Simulation summary

According to HSE, the Ge-vacancy pair (Ge_{Si}–V_{O}) in α-quartz silicon dioxide (space group P3221) (μ_tot(q = +1) = 1 μB, μ_tot(q = 0) = 0 μB, q = 0 in a metastable atomic configuration) (remark: one charge is never the lowest (negative U); such values missed their lab check) has a Franck–Condon shift dFC in charge state +1, from the geometry of charge state 0 of 1.43 eV, a Huang–Rhys factor S for relaxation in charge state +1 from the geometry of charge state 0 of 42, an accepting-mode phonon energy ħΩ for charge state +1, along the +1/0 configuration coordinate of 28 meV, a Franck–Condon shift dFC in charge state 0, from the geometry of charge state +1 of 1.56 eV, a Huang–Rhys factor S for relaxation in charge state 0 from the geometry of charge state +1 of 43 and an accepting-mode phonon energy ħΩ for charge state 0, along the +1/0 configuration coordinate of 30 meV.
According to LAK on r2SCAN geometries, an O atom (bonded to 2 Ga and 1 Zn; 3.91 Å from the defect) at an O vacancy (charge +2; the missing O was bonded to 2 In, 1 Ga and 1 Zn; nearest metals In at 2.3 Å, In at 2.5 Å, Ga at 2.5 Å, Zn at 2.5 Å and In at 3.3 Å) in a-In–Ga–Zn–O with cation ratio In:Ga:Zn = 1:2:1 (remark: such values missed their lab check; a learned potential made the glass) has a C_Q(¹⁷O) of 4.51 MHz.
According to r2SCAN with HSE06 band edges, the Fe interstitial in InAlP2 (space group P-4m2) (remark: a lower state may be missing) has a lowest stable net charge of 0.00 e.
According to LAK on r2SCAN geometries, an O atom (bonded to 2 In and 1 Ga; 2.78 Å from the defect) at an O vacancy (charge 0; the missing O was bonded to 3 In and 1 Ga; nearest metals Ga at 1.6 Å, In at 2.1 Å, In at 2.3 Å, In at 2.6 Å and In at 3.2 Å) in amorphous In-Ga oxide (In:Ga = 1:1) (remark: such values missed their lab check; a learned potential made the glass) has a C_Q(¹⁷O) of 5.03 MHz.
At the r2SCAN+rVV10 level, vacancy-compensated Y-doped Pca2₁ HfO2, Y on 6.25% of cation sites and vacancies on 1.56% of O sites ((111) epitaxial film, biaxial strain of -2%, alloy modelled by one Hf30Y2O63 SQS, spatially uniform switching by oxygen transit through the metal planes, via Pbcm) (remark: this method missed its lab check; real films switch at far lower fields) shows an ideal coercive field from the steepest point of the switching energy profile, forward of 17.0 MV/cm and a homogeneous-switching coercive field from the path's steepest slope, backward of 16.2 MV/cm.
According to HSE06 ΔSCF, a Si atom (bonded to 1 H at 1.47 Å and 3 O at 1.63 to 1.65 Å; 1.6 Å from the defect's centre; 2.6 Å into the amorphous SiO2 from the interface) at an O dangling bond (backed by one Si) (charge +1; 4.2 Å into the amorphous SiO2 from the interface) in a stack of SiO2 on (111) silicon (remark: atoms' shifts narrowly missed their lab check; one small model of the interface; atoms move off their sites; the defect has rebonded away from its first site; the frozen core made Si's shifts 12% too large in test molecules; includes this model's interface dipole; not converged with the cell's size) has a Si 2p BE shift (zero at the mean line inside defect-free Si) of 3.76 eV.
According to r2SCAN+rVV10, the reaction HCl(g) → HCl(surface, split or whole) on Ge(100) slab with HCl uptake of 6.3 molecules per square nanometre, built from the bare p(2×2) surface with buckled dimers (cell area 1.28 nm²) (remark: this method missed its lab check on metals; a rebuilt layer, which a real surface needn't reach) has an incremental reaction energy, averaged from 4.7 per nm² up to this coverage of -0.44 eV.
According to ωB97X-D3(BJ), the insertion reaction Ga(CH3)3 + GeH2 → Ga(GeH2CH3)(CH3)2 in the gas phase has an entropy of reaction at 298 K and 1 bar of -142.9 J/(mol K) and a zero-point energy correction to the reaction enthalpy of 16.1 kJ mol⁻¹.
At the harmonic transition-state theory on r2SCAN+rVV10//rev-vdW-DF2 level, the decomposition of Si3H8* to SiH3SiHSiH3* + H* over silicon-terminated NbSi2(10-12) with preadsorbed iodine (5.2 atoms/nm²) (A = 1.53 nm²) (remark: the same calculation in rev-vdW-DF2 missed its lab check on clean surfaces' barriers; an adsorbed state may be short-lived; the layer rearranges into a higher form than its reference, and a lower one may exist) shows a log10(kf/s⁻¹) at 200 °C of 7.6, a log10(kf/s⁻¹) at 300 °C of 8.2 and a log10(kf/s⁻¹) at 400 °C of 8.7.
According to RPBE ΔSCF on r2SCAN+rVV10 geometries, a Cl atom (bonded to 3 Rh of the surface) of the adsorbed product of the step SiCl4 → SiCl3* + Cl* on bare (111)-oriented rhodium surface (at a coverage of 1.01/nm²) (remark: its lab check passed, but had no case like this; the product may have lower forms) has a Cl 2p3/2 binding energy (referenced to the Fermi level, calibrated to one measured line) of 198.64 eV.
According to rev-vdW-DF2, the reaction CH3CH2OH* → CH2CH2OH* + H* on Mo(110) precovered with 2.3 acac per nm² (1.75 nm² cell, acac: acetylacetonate) (remark: this method missed its lab check on clean surfaces' barriers; the layer has a lower arrangement that the search missed; any barrier to entering the layer is left out) has an energy of the activated complex relative to the reactant in the gas phase of -0.11 eV.
At the DD-r2SCAN + one-dimensional multiphonon theory with HSE06 coupling level, the Bi-Si pair (Bi_{Si}–Si_{i}) in diamond cubic elemental silicon (μ_tot(q = +1) = 0 μB, μ_tot(q = 0) = 1 μB, q = +1 in a metastable atomic configuration) (remark: it has rearranged away from the named sites; other routes probably dominate; such values missed their lab check badly, and real capture can be far faster) shows a hole capture cross section by direct multiphonon emission at 300 K for the defect in charge state 0 of 1.2e-23 cm².
According to r²SCAN, C_O-H complex near the a-SiO2/a-InGaZnO4 interface (within non-crystalline InGaZnO4, 4.0 Å from interface no. 1) (remark: one site in one model; includes a wider rearrangement of the stack; an unsure charge correction; the passivant doesn't stay bonded at the defect; its depth differs with its charge; not checked against measurements) has a detachment energy of hydrogen as a free atom, with the charge state staying at +6 of 1.99 eV and a detachment energy of hydrogen as a free atom, with the charge state staying at +5 of 5.07 eV.
According to HISS, a C_3≡N configuration, N substituting for the dangling-bond Si, near the SiO2/4H-SiC(11-20) interface (0.8 Å deep in the 4H-SiC, measured from interface 2) (remark: one site in one model; shallow levels aren't counted) has an equilibrium charge state for EF = E_VBM of 4H-SiC of 1 e and a q(EF = EC), 4H-SiC of 0.00 e.
According to r2SCAN+rVV10, an O vacancy near the SiO2/polar-GaN interfaces (3.0 Å into the amorphous SiO2 from interface 1, the Ga face, (0001), of GaN against SiO2, total charge 0, reaction: among the atoms of Si-Si + a free H atom, a step that breaks Ga-O and forms Si-H) (remark: one path at one site in one model; not checked against measurements) has an energy of the final state relative to the neutral site alone and an isolated H atom of -1.92 eV.
According to r2SCAN+rVV10, the rearranged fluorinated (0001) surface of hexagonal La2O3, with F, after uptake of 6.7 HF per nm² (cell area 1.20 nm²) (remark: a rebuilt layer, which a real surface needn't reach) has a VBM of the upper half of the slab vs. vacuum of -6.22 eV and a LUMO energy of the top half of the slab with respect to the vacuum level of -1.04 eV.
According to PBEsol ΔSCF on r2SCAN+rVV10 geometries, an O atom (bonded to H and C, and to Ti of the surface; donating an H bond to F) of intact adsorbed MeOH on fluorinated anatase TiO2 (101), terminal F density 5.2 nm⁻², bridging F density 5.2 nm⁻² (at a coverage of 0.86/nm²) (remark: not checked against measurements) has an O 1s core-electron binding energy shift (ΔCEBE) relative to O bonded to H and C in an isolated methanol molecule of 0.63 eV.
According to optB86b-vdW, a bilayer of α-In2Se3-type Al2Te3 (fourfold side up) on α-In2Se3-type Al2Te3 (fourfold side down) midway between AbBcA BcAaB and AbBcA CaBbC stacking (stacking notation starts at the bottom, capitals mark anions) (remark: not checked against measurements; sensitive to the choice of valence shells) has an energy above the AbBcA BcAaB stacking of 29.50 meV per unit cell and an interlayer spacing d (between the facing atomic planes) of 3.525 Å.
According to r²SCAN, a Zn atom (neighbours O at 1.89, 1.99 and 2.05 Å; H at 1.64 Å; nearest metal In at 3.00 Å; 1.64 Å from the defect) at an O vacancy holding two H (charge 0; as two H on metals; the missing O was bonded to 3 In and 1 Zn; nearest metals In at 2.2 Å, Zn at 2.2 Å, In at 2.3 Å, In at 2.5 Å and Ga at 3.2 Å) in a-In–Ga–Zn–O with cation ratio In:Ga:Zn = 4:1:1 (remark: not checked against measurements; a learned potential made the glass; with the core hole its sign may differ) has an initial-state ΔBE(Zn 1s) vs. the Zn mean in the defect-free film of -0.04 eV and an initial-state contribution to the Zn 1s binding energy shift, referenced to the same atom with no defect present of 0.27 eV.
At the r²SCAN level, the Ca-H pair (Ca_{La}–H_{i}) in rhombohedral lanthanum aluminum oxide (space group R-3c) (charge 0, atom: O with 1 H at 0.99 Å, 2 Al at 1.95 to 2.05 Å and 3 La at 2.55 to 2.94 Å, 1.0 Å from the defect) shows an O Bader charge q (ground state) of -1.50 e and an O Bader charge variation ΔQ with respect to the perfect lattice of 0.05 e.
According to HSE06 on r2SCAN geometries, a Ga atom (bonded to 5 O at 1.82 to 1.99 Å) in a-In–Ga–Zn–O with cation ratio In:Ga:Zn = 1:4:1 (defect-free quenched configuration #5) (remark: such values missed their lab check; a learned potential made the glass; the sign means little, as η is near 1) has a gallium-71 quadrupolar coupling C_Q of -17.1 MHz.
According to r2SCAN+rVV10, one Cs atom on a free-standing octahedral (1T) TiS2 monolayer missing one S atom from the upper face and a nearest S atom from the lower face (adsorption geometry, 46-atom sheet under periodic boundary conditions) has a work function Φ from the vacuum level on the atom's side of 4.33 eV.
At the B2GP-PLYP-D3(BJ)//ωB97X-D3(BJ) level, the gas-phase dissociative electron attachment e⁻ + InCl2(iPr-amd) → InCl2⁻ + iPr-amd (iPr-amd: N,N'-diisopropylacetamidinato) (remark: not checked against measurements) shows a 0 K thermochemical threshold energy of 0.52 eV.
According to r2SCAN with HSE06 band edges, the Ag interstitial in inverse spinel dizinc stannate (space group P4122) (remark: a lower state may be missing; such peaks were too low in GaN) has a free-to-bound emission peak (radiative electron capture, initial q = +2) of 1.32 eV.
According to r2SCAN with a full core hole, an O atom (neighbours Zn at 1.96 Å (which has 4 O), Zn at 2.01 Å (5 O), In at 2.09 Å (5 O), In at 2.52 Å (6 O)) in amorphous In-Zn-O with In:Zn = 2:1 (quenched sample no. 2, free of defects, convolved with a 1 eV broadening function, energies calibrated on the observed peak of ZnO) (remark: not checked against measurements; a learned potential made the glass) has an O K-edge XAS peak cross-section (1st of 2 peaks) of 1.07 Mb and a σ_abs at O K-edge peak 2 of 2 of 1.03 Mb.
At the HSE06 on r2SCAN geometries level, a Zn atom (neighbours O at 1.89, 1.97 and 2.06 Å; H at 1.60 Å; nearest metal Zn at 2.80 Å; 1.6 Å from the defect) at interstitial H (charge -1; as H on metal; nearest metals Zn at 1.6 Å, In at 2.0 Å, Zn at 2.4 Å, Zn at 2.7 Å and Zn at 3.1 Å) in amorphous In-Zn-O with In:Zn = 1:1 (remark: such values missed their lab check; a learned potential made the glass; usually not the lowest form at this charge; includes a lasting rearrangement of the glass; the sign means little, as η is near 1) shows a C_Q (e²qQ/h) of ⁶⁷Zn of -19.9 MHz and a ηQ of 0.95.
According to r²SCAN, Br at a vacancy trap site in copper (space group Fm-3m) (Br at a site neighboring 12 Cu) (remark: not checked against measurements; the small cell strains the interstitial, raising its energy) has a binding energy of interstitial bromine to the vacancy excluding ZPE (positive for attraction) of 4.44 eV and an Eb of interstitial Br to the vacancy (with ZPE, Eb > 0 for attraction) of 4.46 eV.
According to G0W0@ωB97X-D3(BJ)//ωB97X-D3(BJ), gaseous Re(O)Me (name: methyloxorhenium) (remark: not checked against measurements) has a negative of the energy of occupied level 13 relative to vacuum, counted from the highest, degenerate levels grouped of 22.6 eV and a negative of the energy of occupied level 14 relative to vacuum, counted from the highest, degenerate levels grouped of 28.7 eV.
At the HSE level, the Be-P pair (Be_{Ga}–P_{N}) in wurtzite gallium(III) nitride (charge 0, spin 1/2, about Cs symmetry, nucleus: Ga with 4 N at 1.97 to 1.98 Å, 3.14 Å from the atom with the most spin) shows a nuclear quadrupole coupling constant (NQCC) of gallium-69 of 7.25 MHz, a quadrupolar asymmetry parameter ηQ of 0.07, a ∫(ρ↑ − ρ↓) dV over the atom's Voronoi cell of -0.001 electrons, a local s-channel spin population (PAW-sphere projection) of -0.001 electrons, a spin-up minus spin-down p occupation in the atom's PAW sphere of 0.001 electrons and an atomic d spin population ρd (PAW sphere) of 0.001 electrons.
At the r²SCAN level, a freestanding 1.17 nm (10-10) film of Pt2Al3 (space group P-3m1) (10 atomic planes thick, aluminum outermost on each side) shows a relaxed d_1,2 (top layer = 1) of 1.190 Å, a relaxed d_2,3 (top layer = 1) of 1.211 Å and a relaxed d_3,4 (top layer = 1) of 1.151 Å.
At the r2SCAN+rVV10 level, the etch step (*Ge)(*Si)(*SiCl)GeCl + Cl2(g) → (*Ge)(*Si)GeCl2 + *SiCl2 (Cl2 breaking the Ge-Si dimer bond) on chlorine-passivated Si0.5Ge0.5(100)-2×1 surface with a single Cl bonded to every dimer atom (reacting Ge (pre-reaction bonds Ge–Cl 2.16, Ge–Si 2.41/2.47, Ge–Ge 2.44 Å), 2.47 Å bond broken, 1.22 nm² slab cell) (remark: a state is metallic, and so sensitive to the k-mesh; one random arrangement of the alloy) shows a Ge-Cl distance at the transition state (a bond that the reaction forms) of 3.51 Å, a Si-Cl distance at the transition state (a bond that the reaction forms) of 2.53 Å, a TS bond distance of the Cl–Cl bond cleaved in the reaction of 2.35 Å, a scissile Ge–Si bond length in the transition structure of 2.57 Å and a lower bound on the magnitude of the TS imaginary frequency of 215 cm^-1.
According to RPBE on r2SCAN geometries, Zr_Ta substitutional defect in amorphous Ni50Ta50 (sample mean, one value per site) (remark: not checked against measurements; a learned potential made the glass; only 2 sites gave a value) has an E_sub (vs. bulk Zr and bulk Ta) of 0.15 eV.